DFT results

orthorhombic Li1 O3 (Imm2); DFT-r2SCAN; Vzz at the Li nucleus -0.064 ×10²¹ V/m²; Li-site field-gradient asymmetry parameter 0.32; magnitude of the Li quadrupole coupling constant 0.062 MHz; max. NQR freq. (Li) 0.031 MHz
C36H30I2P2Pd (P-1); r2SCAN+rVV10; Vzz at the P nucleus -6.06 ×10²¹ V/m²; P-site field-gradient asymmetry parameter 0.10; Vzz at the I nucleus 65.8 ×10²¹ V/m²; I-site field-gradient asymmetry parameter 0.27; magnitude of the I quadrupole coupling constant 1094 MHz; max. NQR freq. (I) 324 MHz
orthorhombic Bi1 O8 W1 Y2 (Cmmm); DFT-r2SCAN; Vzz at the W nucleus 19.9 ×10²¹ V/m²; W-site field-gradient asymmetry parameter 0.42
orthorhombic C5H3Br2N (Pnma); r2SCAN+rVV10; Vzz at the N nucleus -9.24 ×10²¹ V/m²; N-site field-gradient asymmetry parameter 0.13; magnitude of the N quadrupole coupling constant 4.57 MHz; max. NQR freq. (N) 3.57 MHz
orthorhombic Ba2 Ir4 Mg1 Si4 (Cmcm); DFT-r2SCAN; Vzz at the Ba nucleus 12.3 ×10²¹ V/m²; Ba-site field-gradient asymmetry parameter 0.21; magnitude of the Ba quadrupole coupling constant 70.1 MHz; max. NQR freq. (Ba) 35.3 MHz; Vzz at the Mg nucleus -3.26 ×10²¹ V/m²; Mg-site field-gradient asymmetry parameter 0.26
monoclinic Br6 Cs1 Nb1 Tl1 (C2/c); r2SCAN+rVV10; Vzz at the Cs nucleus 8.89 ×10²¹ V/m²; Cs-site field-gradient asymmetry parameter 0.26; magnitude of the Cs quadrupole coupling constant 0.737 MHz; max. NQR freq. (Cs) 0.157 MHz; Vzz at the Tl nucleus 9.54 ×10²¹ V/m²; Tl-site field-gradient asymmetry parameter 0.19
monoclinic F7 Na3 Zr1 (Cm); DFT-r2SCAN; Vzz at the Zr nucleus 3.20 ×10²¹ V/m²; Zr-site field-gradient asymmetry parameter 0.13; magnitude of the Zr quadrupole coupling constant 13.6 MHz; max. NQR freq. (Zr) 4.07 MHz
hexagonal As3 La1 Zn3 (P63/m); r2SCAN+rVV10; Vzz at the La nucleus -10.6 ×10²¹ V/m²; La-site field-gradient asymmetry parameter 0.00; magnitude of the La quadrupole coupling constant 52.9 MHz; max. NQR freq. (La) 11.3 MHz; Vzz at the Zn nucleus 7.61 ×10²¹ V/m²; Zn-site field-gradient asymmetry parameter 0.13
tetragonal Au4 Bi1 Ge3 Sr2 (P-4m2); DFT-r2SCAN; Vzz at the Sr nucleus 1.75 ×10²¹ V/m²; Sr-site field-gradient asymmetry parameter 0.29; magnitude of the Sr quadrupole coupling constant 12.9 MHz; max. NQR freq. (Sr) 2.13 MHz; Vzz at the Bi nucleus -26.6 ×10²¹ V/m²; Bi-site field-gradient asymmetry parameter 0.00
monoclinic As1 Ca1 N1 (P21/m); DFT-r2SCAN; Vzz at the Ca nucleus 3.11 ×10²¹ V/m²; Ca-site field-gradient asymmetry parameter 0.48; magnitude of the Ca quadrupole coupling constant 3.07 MHz; max. NQR freq. (Ca) 0.642 MHz; Vzz at the As nucleus -14.7 ×10²¹ V/m²; As-site field-gradient asymmetry parameter 0.38
rhombohedral Ba1 Cr2 Hg1 O8 (R-3); DFT-r2SCAN; Vzz at the Ba nucleus -5.77 ×10²¹ V/m²; Ba-site field-gradient asymmetry parameter 0.00; magnitude of the Ba quadrupole coupling constant 32.9 MHz; max. NQR freq. (Ba) 16.5 MHz; Vzz at the Cr nucleus 2.12 ×10²¹ V/m²; Cr-site field-gradient asymmetry parameter 0.00
monoclinic C4H12Cl3CuN2 (C2/c); r2SCAN+rVV10; Vzz at the N nucleus -2.00 ×10²¹ V/m²; N-site field-gradient asymmetry parameter 0.78; magnitude of the N quadrupole coupling constant 0.987 MHz; max. NQR freq. (N) 0.932 MHz; Vzz at the Cu nucleus 12.9 ×10²¹ V/m²; Cu-site field-gradient asymmetry parameter 0.12
rhombohedral Hg2 Ni1 O6 Po1 (R-3); r2SCAN+U; Vzz at the Ni nucleus -0.72 ×10²¹ V/m²; Ni-site field-gradient asymmetry parameter 0.20; magnitude of the Ni quadrupole coupling constant 2.82 MHz; max. NQR freq. (Ni) 1.42 MHz; Vzz at the Po nucleus -0.96 ×10²¹ V/m²; Po-site field-gradient asymmetry parameter 0.25
hexagonal Ag3 Mg3 Pd2 (P-62m); DFT-r2SCAN; Vzz at the Mg nucleus 1.18 ×10²¹ V/m²; Mg-site field-gradient asymmetry parameter 0.80; magnitude of the Mg quadrupole coupling constant 5.69 MHz; max. NQR freq. (Mg) 1.55 MHz; Vzz at the Pd nucleus -1.57 ×10²¹ V/m²; Pd-site field-gradient asymmetry parameter 0.00
Y7P3 (P63mc); r2SCAN+rVV10; Vzz at the P nucleus -3.06 ×10²¹ V/m²; P-site field-gradient asymmetry parameter 0.06
orthorhombic In2 Se4 Sr1 (Cccm); r2SCAN+rVV10; Vzz at the Sr nucleus -2.19 ×10²¹ V/m²; Sr-site field-gradient asymmetry parameter 0.81; magnitude of the Sr quadrupole coupling constant 16.1 MHz; max. NQR freq. (Sr) 2.54 MHz; Vzz at the In nucleus -7.24 ×10²¹ V/m²; In-site field-gradient asymmetry parameter 0.64
triclinic C10H4Cl2N2S (P-1); r2SCAN+rVV10; Vzz at the S nucleus 24.0 ×10²¹ V/m²; S-site field-gradient asymmetry parameter 0.64; magnitude of the S quadrupole coupling constant 40.3 MHz; max. NQR freq. (S) 21.5 MHz
monoclinic Cu1 In3 K2 Se6 (C2/c); r2SCAN+rVV10; Vzz at the Cu nucleus 0.68 ×10²¹ V/m²; Cu-site field-gradient asymmetry parameter 0.75; magnitude of the Cu quadrupole coupling constant 3.60 MHz; max. NQR freq. (Cu) 1.96 MHz
beta-NaFeO2-type CdGeN2; DFT-r2SCAN; Vzz at the Cd nucleus -4.63 ×10²¹ V/m²; Cd-site field-gradient asymmetry parameter 0.88; Vzz at the Ge nucleus 0.93 ×10²¹ V/m²; Ge-site field-gradient asymmetry parameter 0.30; magnitude of the Ge quadrupole coupling constant 4.43 MHz; max. NQR freq. (Ge) 0.732 MHz
monoclinic Fe2 Ir5 Ni3 (C2/m); DFT-r2SCAN; Vzz at the Fe nucleus 0.92 ×10²¹ V/m²; Fe-site field-gradient asymmetry parameter 0.01
β-As2Te3; r2SCAN+rVV10; Vzz at the As nucleus 1.39 ×10²¹ V/m²; As-site field-gradient asymmetry parameter 0.00; magnitude of the As quadrupole coupling constant 10.5 MHz; max. NQR freq. (As) 5.24 MHz
MnPd5In4 (P4/mmm); DFT-r2SCAN; Vzz at the Mn nucleus 1.81 ×10²¹ V/m²; Mn-site field-gradient asymmetry parameter 0.00; magnitude of the Mn quadrupole coupling constant 14.4 MHz; max. NQR freq. (Mn) 4.33 MHz
tetragonal Tm2Ge2O7; DFT-r2SCAN; Vzz at the Ge nucleus -8.36 ×10²¹ V/m²; Ge-site field-gradient asymmetry parameter 0.46; magnitude of the Ge quadrupole coupling constant 39.6 MHz; max. NQR freq. (Ge) 6.49 MHz
cubic La6 Ni1 Sn2 (Fm-3m); DFT-r2SCAN; Vzz at the La nucleus 11.6 ×10²¹ V/m²; La-site field-gradient asymmetry parameter 0.00; magnitude of the La quadrupole coupling constant 57.7 MHz; max. NQR freq. (La) 12.4 MHz; Vzz at the Ni nucleus 0.00 ×10²¹ V/m²; Vzz at the Sn nucleus 0.00 ×10²¹ V/m²
orthorhombic Fe1 Ge2 Ir1 Mg2 (Ibam); DFT-r2SCAN; Vzz at the Mg nucleus -1.71 ×10²¹ V/m²; Mg-site field-gradient asymmetry parameter 0.03; magnitude of the Mg quadrupole coupling constant 8.24 MHz; max. NQR freq. (Mg) 2.47 MHz; Vzz at the Fe nucleus -3.90 ×10²¹ V/m²; Fe-site field-gradient asymmetry parameter 0.37
MgNiRh4Ga2 (P4/mmm); DFT-r2SCAN; Vzz at the Mg nucleus -0.09 ×10²¹ V/m²; Mg-site field-gradient asymmetry parameter 0.00; magnitude of the Mg quadrupole coupling constant 0.440 MHz; max. NQR freq. (Mg) 0.132 MHz; Vzz at the Ni nucleus 1.76 ×10²¹ V/m²; Ni-site field-gradient asymmetry parameter 0.00
tetragonal Ag1 F1 La1 P1 (P4/nmm); DFT-r2SCAN; Vzz at the P nucleus 3.92 ×10²¹ V/m²; P-site field-gradient asymmetry parameter 0.00; Vzz at the F nucleus 0.94 ×10²¹ V/m²; F-site field-gradient asymmetry parameter 0.00
hexagonal Au2 Cu6 Rh1 (P6/mmm); DFT-r2SCAN; Vzz at the Rh nucleus 4.83 ×10²¹ V/m²; Rh-site field-gradient asymmetry parameter 0.07; Vzz at the Cu nucleus 2.01 ×10²¹ V/m²; Cu-site field-gradient asymmetry parameter 0.33; magnitude of the Cu quadrupole coupling constant 10.7 MHz; max. NQR freq. (Cu) 5.43 MHz
rhombohedral Hf2 Sc1 Zr4 (R-3m); DFT-r2SCAN; Vzz at the Sc nucleus -0.54 ×10²¹ V/m²; Sc-site field-gradient asymmetry parameter 0.00; magnitude of the Sc quadrupole coupling constant 2.87 MHz; max. NQR freq. (Sc) 0.615 MHz; Vzz at the Hf nucleus 12.5 ×10²¹ V/m²; Hf-site field-gradient asymmetry parameter 0.00
trigonal Al1 F6 Na1 Pd1 (P-31c); DFT-r2SCAN; Vzz at the Na nucleus 0.164 ×10²¹ V/m²; Na-site field-gradient asymmetry parameter 0.00; magnitude of the Na quadrupole coupling constant 0.413 MHz; max. NQR freq. (Na) 0.206 MHz; Vzz at the Al nucleus 0.30 ×10²¹ V/m²; Al-site field-gradient asymmetry parameter 0.00
orthorhombic Cu1 Mo1 O4 (Cmcm); r2SCAN+U; Vzz at the Cu nucleus -21.6 ×10²¹ V/m²; Cu-site field-gradient asymmetry parameter 0.09; magnitude of the Cu quadrupole coupling constant 115 MHz; max. NQR freq. (Cu) 57.5 MHz; Vzz at the Mo nucleus 2.94 ×10²¹ V/m²; Mo-site field-gradient asymmetry parameter 0.27
HfMnRh6 (P4/mmm); DFT-r2SCAN; Vzz at the Hf nucleus -1.33 ×10²¹ V/m²; Hf-site field-gradient asymmetry parameter 0.00; magnitude of the Hf quadrupole coupling constant 108 MHz; max. NQR freq. (Hf) 23.2 MHz; Vzz at the Mn nucleus 0.33 ×10²¹ V/m²; Mn-site field-gradient asymmetry parameter 0.00